When a substitutionally disordered alloy of Ni0.625Ge0.375O [Fm-3m] is calculated with r2SCAN+U (remark: The cell didn't keep the structure that is given, since its atoms moved up to 1.1 Å from their sites and it was strained by 5%, so its values are those of a distorted form), the mean sizes of spin moments in atomic spheres (Ni) is 1.64 μB.
We ran r²SCAN on Mn in dilute solid solution in Cr2As [P-62m] (remark: it replaces Cr; with a chemical potential of 0.0 eV for the replaced atom) and found that its heat of solution from its element is -0.36 eV.
When a self-trapped hole (STH) in ordered Hg0.5Zn0.5Te [P-4m2] is calculated with r2SCAN+rVV10 (remark: no self-trapped carrier was found), the trapping energy is 0.00 eV.
When aluminum substituting for silicon (Al_{Si}) in Ca3In2Si3O12 garnet is calculated with HSE06 (remark: further charges may be stable), the transition level above valence band (+1/0) is 0.43 eV, the transition level below conduction band (+1/0) is 5.24 eV, the transition level above valence band (0/-1) is 0.99 eV and the transition level below conduction band (0/-1) is 4.67 eV.
When a (0001) slab of V2CAs [P6_3/mmc] (a half layer of As termination above V) is calculated with r²SCAN, the work function is 5.5 eV.
When a (20-1) slab of MnCr2Se4 [C2/m] (Se termination above Cr, Se and Mn, from the bulk band edges) is calculated with HSE06, the ionization energy is 5.8 eV.
When the (001) surface of FeCl2·2H2O [C2/m] (ending in Cl over 2 H, from the bulk band edges) is calculated with r2SCAN+U+rVV10, the ionization energy is 6.9 eV.
We ran r²SCAN on a (101) slab of FeNiRh4Al2 [P4/mmm] (FeNi termination above 2 Rh and, on the other side, 2 Rh termination above 2 Al) and found that its mean surface energy is 2.57 J/m² and its mean tensile surface stress averaged over directions is 2.4 N/m.
When a (10-11) slab of Fe6Si [R-3m] (Fe termination above Fe and Si and, on the other side, Fe termination above Fe, Fe, Fe and Si) is calculated with r²SCAN, the mean surface energy is 2.57 J/m² and the mean tensile surface stress averaged over directions is 1.4 N/m.
When a (100) slab of Ba3Ga10GeO20 [C2/m] (2 O termination above Ba, from the bulk band edges) is calculated with HSE06, the ionization energy is 6.5 eV.
We ran r²SCAN on a (31-1) slab of Ba2BiCu2S5 [C2/m] (Cu termination above Ba) and found that its tensile surface stress averaged over directions is 0.5 N/m.
When a (11-1) slab of Cr(BF4)2 [C2/c] (F termination above B) is calculated with r2SCAN+U, the surface energy is 0.1 J/m².
When a random alloy of Ni0.75Fe0.25TiO3 [R-3] is calculated with HSE06, the computed band gap is 2.3 eV.
When a calcium-on-germanium antisite defect (Ca_{Ge}) in triclinic CaGe2O5 (1a (0, 0, 0)) is calculated with r2SCAN with HSE06 band edges, the emission width at 300 K (electron capture at charge -1) is 0.75 eV.
We ran r2SCAN with HSE06 band edges on a zinc vacancy (V_{Zn}) in stannite-type Ag2ZnSnS4 (remark: further charges may be stable) and found that its transition level above valence band (-1/-2) is 0.92 eV and its transition level below conduction band (-1/-2) is 0.42 eV.
We ran r2SCAN+rVV10 on a (11-20) slab of Ge3TeSe2 [P3m1] (Ge3TeSe2 termination above Ge3TeSe2) and found that its outer atoms move out from slab middle (Ge) is -0.17 Å, its outer atoms move out from slab middle (Te) is 0.14 Å and its outer atoms move out from slab middle (Se) is -0.13 Å.
When the (10-11) surface of Th3N4 [R-3m] (ending in N over Th) is calculated with r²SCAN, the empty surface states below conduction bottom is 1.39 eV and the tensile surface stress averaged over directions is -1.3 N/m.
We ran r2SCAN with HSE06 band edges on a Mn atom occupying an Y lattice site in wakefieldite (yttrium vanadate) and found that its transition level above valence band (+2/+1) is 0.68 eV, its transition level below conduction band (+2/+1) is 3.81 eV, its transition level above valence band (+1/0) is 1.29 eV, its transition level below conduction band (+1/0) is 3.20 eV, its transition level above valence band (0/-1) is 2.13 eV and its transition level below conduction band (0/-1) is 2.36 eV.
We ran r²SCAN on a (110) slab of CaScO(AsO4) [C2/c] (O termination above CaOAs, from the bulk band edges) and found that its electron affinity is 3.5 eV.
We ran r2SCAN with HSE06 band edges on Zn on Si's site in Ag2ZnSiS4 [Pmn21] (in the growth that favours it most) and found that its formation energy with Fermi level at valence band top (charge +2) is 1.93 eV, its formation energy with Fermi level at valence band top (charge +1) is 1.88 eV, its formation energy with Fermi level at valence band top (charge 0) is 1.65 eV, its formation energy with Fermi level at valence band top (charge -1) is 2.35 eV and its formation energy with Fermi level at valence band top (charge -2) is 3.46 eV.
We ran r²SCAN on a (104) slab of MnCo3Ga4 [P4/mmm] (MnCo3Ga4 termination above MnCo3Ga4) and found that its work function is 4.6 eV.
We ran r²SCAN on a neutral Te vacancy in Zn5TeSe4 [I-4m2] (Te-rich) and found that its formation energy is 3.0 eV.
We ran r²SCAN on a (101) slab of Nd2Ni2Al [Immm] (a half layer of Ni termination above Nd) and found that its surface energy is 1.3 J/m².
When diffusion of interstitial hydrogen in zircon-type HfSiO4 (+1 charge state) is calculated with HSE06 (remark: this method missed its lab check), the migration barrier (along [0 0 1]) is 0.39 eV.